First-principles data

According to r2SCAN, the (010) surface of C49-TiSi2 (outermost layer Si, subsurface Ti) has a tensile surface stress averaged over directions of 1.8 N/m.
At the r2SCAN+rVV10 level, the (001) surface of Ba3ScBi3 [P2_1/c, No. 14] (outermost layer Ba, subsurface Bi) shows a tensile surface stress averaged over directions of 0.1 N/m.
According to r2SCAN, the (210) surface of ScSi [Pnma] (ending in Si over Sc) has a tensile surface stress averaged over directions of 1.5 N/m.
According to r2SCAN, the (001) surface of MnGaGe [P4/nmm, No. 129] (outermost layer Ga, subsurface Ge) has a tensile surface stress averaged over directions of 2.2 N/m.
According to r2SCAN, the (310) surface of Sc2AlSi2 [P4/mbm, No. 127] (outermost layer Si, subsurface Sc) has a tensile surface stress averaged over directions of 1.6 N/m.
At the r2SCAN+U+rVV10 level, the (100) surface of MnInF3 [P-1, No. 2] (outermost layer In, subsurface F) shows a tensile surface stress averaged over directions of 0.5 N/m.
At the r2SCAN level, the (10-11) surface of SrHg3 [P6_3/mmc, No. 194] (outermost layer 2 Hg, subsurface Sr) shows a tensile surface stress averaged over directions of 0.5 N/m.
According to r2SCAN, the (100) surface of LaPt2Sn2 [P21/m] (ending in Sn over PtSn) has a tensile surface stress averaged over directions of 2.1 N/m.